Computed values

rock-salt baria by DFT-r2SCAN -> strongest infrared line 103 cm-1, strongest infrared line's intensity 1500 km/mol, total infrared intensity 1500 km/mol, highest polar longitudinal frequency 404 cm-1; vs experimental value: zone-centre LO phonon 440 cm⁻¹